Computed values

Crystal  Space group  Functional  Density [g/cc]  ΔE vs. competing phases [meV/atom]  Cohesive energy per atom [eV/atom]  DOS(EF) [per eV per atom]
ThScGe4  Amm2  r2SCAN  7.47  39  4.84  0.32
PbZr₃C  Pnma  r2SCAN  8.48  133  6.05  0.49